First-principles data

1. Li$_{2}$HgGeS$_{2}$Se$_{2}$ [Fmm2], (001)-plane biaxial strain: -1%: GLLB-SC (remark: doubtful) hole mass (harmonic mean over directions) 1.095 m_e
2. Ag$_{3}$SO$_{4}$F [P-43m], (001)-plane biaxial strain: -3.6%: DFT-LDA hole mass (harmonic mean over directions) 1.336 m_e, energy relative to the unstrained cell 5.842 meV/atom, mean in-plane stress, positive in tension -2.285 GPa
3. ScInGaCoO$_{6}$ [R3]: DFT-LDA (remark: doubtful) hole mass (harmonic mean over directions) 4.897 m_e
4. Mg$_{6}$TiO$_{8}$ [Fm-3m], +1% axial strain in the [001] direction: LAK hole mass (harmonic mean over directions) 1.971 m_e
5. ordered Li$_{4}$Sn$_{0.5}$Ge$_{0.5}$O$_{4}$ [Amm2], applied [010]–[001] shear of +4.5%: r2SCAN meta-GGA hole mass (harmonic mean over directions) 1.596 m_e, median energy of the optical transitions 10.26 eV, energy relative to the unstrained cell 2.830 meV/atom, shear stress 1.968 GPa
6. Sc$_{6}$UO$_{12}$ [R-3]: PBEsol+U (remark: doubtful) hole mass (harmonic mean over directions) 2.558 m_e
7. GeSbF$_{5}$ [P1]: vdW-DF-C09 (remark: doubtful) hole mass (harmonic mean over directions) 5.359 m_e
8. ordered NaSbSe$_{0.5}$S$_{1.5}$ [R-3m]: MS-B86bl (remark: doubtful) hole mass (harmonic mean over directions) 1.051 m_e
9. RbAlBiH [R3m]: MS2 (remark: doubtful) hole mass (harmonic mean over directions) 0.159 m_e
10. C$_{18}$H$_{8}$N$_{4}$O$_{2}$ [C2/m], at 6 gigapascals: r²SCAN+D4 hole mass (harmonic mean over directions) 1.537 m_e
11. Cs4Li3AgTi2Te8 [C2], +1% biaxial strain in the (001) plane: r2SCAN meta-GGA hole mass (harmonic mean over directions) 0.866 m_e, energy relative to the unstrained cell 0.631 meV/atom, mean in-plane stress, positive in tension 0.279 GPa
12. Li$_{9}$BiSb$_{2}$ [Immm], (001)-plane biaxial strain: +0.75%: r2SCAN meta-GGA hole mass (harmonic mean over directions) 0.283 m_e, energy relative to the unstrained cell 0.551 meV/atom, mean in-plane stress, positive in tension 0.645 GPa
13. InSeS [C2/m]: r2SCAN meta-GGA hole mass (harmonic mean over directions) 0.480 m_e
14. KSnSb [P63mc]: DFT (PBEsol) (remark: doubtful: the gap is so narrow that the bands may be inverted) hole mass (harmonic mean over directions) 0.238 m_e
15. C$_{8}$H$_{10}$ [P2$_{1}$/c]: r²SCAN+D3(BJ) (remark: doubtful) hole mass (harmonic mean over directions) 5.726 m_e
16. ordered Mg$_{0.5}$Cd$_{0.5}$PbO$_{2}$ [Pmm2]: rev-vdW-DF2 hole mass (harmonic mean over directions) 0.821 m_e, shear modulus (Hill average) 11.89 GPa, Young's modulus (Hill average) 31.24 GPa, median energy of the optical transitions 4.754 eV, Poisson's ratio (Hill average) 0.314